DFT results

With r2SCAN, we obtain for Ti2NbZnB4 [P-6m2] a magnetic moment of 0.0 μB per atom.
With r2SCAN+rVV10, we obtain for Sr3YO4 [C2/m] a magnetic moment of 0.0 μB per atom.